DFT results

crystal, space group, case, method, result
TaNiTe2 (tantalum nickel telluride), Pmna, "neutral Ni interstitial (Ni_{i}), relative to the pure elements, supercell of 32 atoms", r2SCAN+rVV10, formation energy 0.71 eV
Ba2GeNAs (010), P21/m, 10.4-Å-thick slab, PET-MAD-S 1.6 (machine-learned potential), surface energy 0.46 J/m2